formula	case	method	remark	NQCC C_Q for ¹⁷O [MHz]
low-density amorphous InGaZnO4 (5.24 g/cm³)	O atom (bonded to 1 Ga and 3 Zn at 1.95 to 2.12 Å), defect-free, quenched sample 8	HSE06 on r2SCAN geometries	such values missed their lab check; a learned potential made the glass	-2.78